Simulation summary

* (010)-oriented orthorhombic Ta₂Nb₃Ru surface (Cmmm), d_slab = 20.4 Å: optB88-vdW DOS within ~0.2 eV of E_F 0.800 states/eV per atom
* orthorhombic CdSnPSb (I2₁2₁2₁): TM computed highest occupied to lowest unoccupied eigenvalue gap 0.037 eV
* Mn3Al10 (P63/mmc), Zn substituting for Mn, 1 in 6: DFT-PBEsol substitution energy 1.25 eV
* rhombohedral Zr₄RhCu₃ (R3̄m), Au incorporated on the Rh sublattice, sublattice concentration 1/4: DFT-PBEsol DOS within ~0.4 eV of E_F 0.917 states/eV per atom
* zinc-blende AlAs (F-43m), In substituting for Al, 1 in 16: DFT-r2SCAN computed maximum bandgap in the neighbourhood of the Fermi energy 1.805 eV, computed highest occupied to lowest unoccupied eigenvalue gap 1.805 eV; vs measured: undoped AlAs (zincblende, F-43m): band gap = 2.15 eV (300 K, indirect)
* orthorhombic In₂Al₂PAs₃ (Cmm2): MACE-MPA-0 (machine-learned potential) Debye temperature from elastic constants 285.8 K
* rhombohedral Y₂Ir₃Ga (R3̄m), Zn incorporated on the Ga sublattice, sublattice concentration 1/4: vdW-DF-cx (remark: doubtful: it includes the strain energy of another functional's geometry) substitution energy 0.71 eV
* tetragonal Fe₄Co₇Pt₃ (P4mm), Ag incorporated on the Fe sublattice (site 1 of 4), 25% Ag-doped: DFT-r2SCAN (remark: doubtful) lattice parameter a 2.767 Å, lattice parameter c 23.16 Å, change in average atomic volume 3.736 %
* monoclinic Ga₄AlP₃As₂ (Cm), neutral Al-on-As antisite (next to 2 Al and 2 Ga), cell size N_atoms = 30: DFT (LDA) computed highest occupied to lowest unoccupied eigenvalue gap 0.000 eV
* (101̄0)-oriented hexagonal Zr₆GaBi₂ surface (P6̄2m), d_slab = 19.9 Å: DFT-PBEsol DOS within ~0.2 eV of E_F 0.768 states/eV per atom
* CaIn2O4 (Cmcm): PBE0-1/3 mean atomic volume 12.5 Å³/atom
* LiBa2CuP2 (P-6m2): DFT-r2SCAN mean atomic volume 24.4 Å³/atom
* rhombohedral In₄P₃Sb (R3m): PET-OMat-S (machine-learned potential) (remark: without LO-TO splitting) highest Γ-point phonon frequency 302 cm⁻¹
* (0001)-oriented rhombohedral TaRu₃ surface (R3̄m), d_slab = 8.8 Å: DFT-PBEsol work function Φ 4.68 eV
* Ga6P5Sb (Cm), neutral Ga-on-P antisite (site 3 of 3), 36-atom cell: DFT-r2SCAN average outward displacement of the defect's nearest neighbors 0.047 Å, largest displacement magnitude among host-lattice atoms 0.226 Å
* tetragonal LaZnAl (P4/nmm): DFT-PBEsol DOS within ~0.4 eV of E_F 0.838 states/eV per atom